Computed values

CaHfCo5Ni5 (space group Cmm2), -3.6% uniaxial strain along [010]
functional: PET-OMat-S (machine-learned potential)
energy relative to the unstrained cell: 9.644 meV/atom
uniaxial stress, positive in tension: -6.681 GPa

1T-tin(IV) selenide, +1% [1-100] uniaxial strain
functional: MACE-MPA-0+D3(BJ) (machine-learned potential)
energy relative to the unstrained cell: 0.616 meV/atom
uniaxial stress, positive in tension: 0.767 GPa

Sc₅Al₃N₈ (scandium aluminum nitride) (space group Pm), (001) plane strained biaxially by -0.8%
functional: PET-OMat-S (machine-learned potential)
energy relative to the unstrained cell: 2.105 meV/atom
mean in-plane stress, positive in tension: -4.109 GPa

CoNiSi₄ (cobalt nickel silicide) (space group I4₁/amd), +1.6% [110] uniaxial strain
functional: GFN1-xTB (tight binding)
energy relative to the unstrained cell: 0.874 meV/atom
uniaxial stress, positive in tension: 1.424 GPa

Ba₃CdF₈ (barium cadmium fluoride) (space group Pm), +1.2% [100] uniaxial strain
functional: PBEsol
energy relative to the unstrained cell: 0.273 meV/atom
uniaxial stress, positive in tension: 0.714 GPa

θ-CuGa₂ (space group P4/mmm), (001) plane strained biaxially by +4.5%, remaining dimensions unchanged
functional: r2SCAN
remark: doubtful
energy relative to the unstrained cell: 30.06 meV/atom

baddeleyite-type titania, (100) plane strained biaxially by +3%, remaining dimensions unchanged
functional: PBE
remark: doubtful: it includes the strain energy of another functional's geometry
energy relative to the unstrained cell: -5.797 meV/atom

alpha-vanadium(V) oxide, (001) plane strained biaxially by -3.6%, remaining dimensions unchanged
functional: r2SCAN
energy relative to the unstrained cell: 39.49 meV/atom
mean in-plane stress, positive in tension: -14.18 GPa

Pt₄GeSi₃ (space group Pmn2₁), (010) plane strained biaxially by +3.6%, remaining dimensions unchanged
functional: SevenNet-l3i5 (machine-learned potential)
energy relative to the unstrained cell: 33.03 meV/atom
mean in-plane stress, positive in tension: 8.515 GPa

ZrTi₃O₈ (zirconium titanium oxide) (space group C222), +1.5% [001] uniaxial strain
functional: rigid-ion Morse (force field)
energy relative to the unstrained cell: 1.857 meV/atom
uniaxial stress, positive in tension: 3.262 GPa

SrTiO3 (space group P63/mmc), +3.6% biaxial strain in the (0001) plane, other dimensions held
functional: rigid-ion Morse (force field)
energy relative to the unstrained cell: 32.16 meV/atom
mean in-plane stress, positive in tension: 10.44 GPa

SiGe (space group P3m1), under uniaxial strain of +2% in the [0001] direction, other dimensions fixed
functional: r2SCAN
energy relative to the unstrained cell: 4.963 meV/atom
uniaxial stress, positive in tension: 3.527 GPa

HfSnSi2O8 (space group I-4m2), -2.4% biaxial strain in the (001) plane
functional: PBE
energy relative to the unstrained cell: 14.74 meV/atom
mean in-plane stress, positive in tension: -9.035 GPa

10H-zinc sulphide, (10-10) plane strained biaxially by +1.6%, remaining dimensions unchanged
functional: Stillinger-Weber (force field)
energy relative to the unstrained cell: 4.961 meV/atom
mean in-plane stress, positive in tension: 2.379 GPa

BaSrZr₂O₆ (barium strontium zirconium oxide) (space group Pmm2), -0.5% [010] uniaxial strain
functional: MACE-MPA-0 (machine-learned potential)
energy relative to the unstrained cell: 0.293 meV/atom
uniaxial stress, positive in tension: -1.248 GPa

Li2SrNb2O7 (space group I4/mmm), +1% biaxial strain in the (001) plane
functional: PET-OMat-S (machine-learned potential)
energy relative to the unstrained cell: 2.293 meV/atom
mean in-plane stress, positive in tension: 2.956 GPa

CoNi₂Cu intermetallic (space group R3m), -2.4% [11-20] uniaxial strain
functional: EAM (force field)
energy relative to the unstrained cell: 4.635 meV/atom
uniaxial stress, positive in tension: -5.770 GPa

Ga5AlP4As2 (space group P3m1), +1.6% uniaxial strain along [11-20], other dimensions held
functional: GFN1-xTB (tight binding)
energy relative to the unstrained cell: 1.563 meV/atom
uniaxial stress, positive in tension: 1.337 GPa

Fe₃Ni₅ intermetallic (space group Pmm2), (001) plane strained biaxially by -1%
functional: PET-OMat-S (machine-learned potential)
energy relative to the unstrained cell: 2.450 meV/atom
mean in-plane stress, positive in tension: -3.585 GPa

BaGe (barium monogermanide) (space group Cmcm), under uniaxial strain of +2% in the [100] direction, other dimensions fixed
functional: PET-MAD-S 1.6 (machine-learned potential)
energy relative to the unstrained cell: 3.313 meV/atom
uniaxial stress, positive in tension: 1.567 GPa

HfPtS₂Te₂, 2D form, ΔL/L_0 = +3% along the in-plane direction orthogonal to a shortest lattice vector, other dimensions clamped
functional: optB86b-vdW
energy relative to the unstrained cell: 3.186 meV/atom
uniaxial stress, positive in tension: 0.953 N/m

YScAuGa intermetallic (space group P-43m), (001) plane strained biaxially by +1.6%
functional: PET-OMAD-S (machine-learned potential)
energy relative to the unstrained cell: 2.477 meV/atom
mean in-plane stress, positive in tension: 1.236 GPa

In8Te2Se3S3 (space group P3m1), +1.6% uniaxial strain along [1-100], other dimensions held
functional: PET-MAD-S 1.6+D3(BJ) (machine-learned potential)
energy relative to the unstrained cell: 1.506 meV/atom
uniaxial stress, positive in tension: 1.012 GPa

NbP (niobium phosphide) (space group I4₁md), -3% [110] uniaxial strain
functional: WC
energy relative to the unstrained cell: 17.66 meV/atom
uniaxial stress, positive in tension: -12.25 GPa

Li₂SrHfGe₂ (lithium strontium hafnium germanide) (space group P-62m), under uniaxial strain of -3.6% in the [11-20] direction, other dimensions fixed
functional: PBE
energy relative to the unstrained cell: 8.684 meV/atom
uniaxial stress, positive in tension: -3.748 GPa

MnFeNiO4 (space group Imma), -0.8% uniaxial strain along [100]
functional: MACE-MPA-0 (machine-learned potential)
energy relative to the unstrained cell: 0.368 meV/atom
uniaxial stress, positive in tension: -1.337 GPa

ZB indium(III) phosphide, (110) plane strained biaxially by +2.4%, remaining dimensions unchanged
functional: PET-MAD-S 1.6 (machine-learned potential)
energy relative to the unstrained cell: 13.69 meV/atom
mean in-plane stress, positive in tension: 3.378 GPa

Al₈P₃As₅ (space group R3m), (0001) plane strained biaxially by +2%
functional: PET-OMAD-S (machine-learned potential)
energy relative to the unstrained cell: 8.472 meV/atom
mean in-plane stress, positive in tension: 3.002 GPa

LiZnP (space group F-43m), -2% biaxial strain in the (001) plane
functional: PET-OMAD-S (machine-learned potential)
energy relative to the unstrained cell: 5.883 meV/atom
mean in-plane stress, positive in tension: -3.154 GPa

SrCu₂O₃ (strontium copper oxide) (space group Cmmm), (010) plane strained biaxially by -3.6%, remaining dimensions unchanged
functional: PET-MAD-S 1.6 (machine-learned potential)
energy relative to the unstrained cell: 27.49 meV/atom
mean in-plane stress, positive in tension: -10.26 GPa

KGaSe₂ (potassium gallium selenide) (space group I-42d), (001) plane strained biaxially by +2.4%
functional: RPBE
energy relative to the unstrained cell: 5.504 meV/atom
mean in-plane stress, positive in tension: 0.961 GPa

face-centered cubic platinum, (111) plane strained biaxially by +2.4%
functional: GFN1-xTB (tight binding)
energy relative to the unstrained cell: -4.984 meV/atom
mean in-plane stress, positive in tension: 0.142 GPa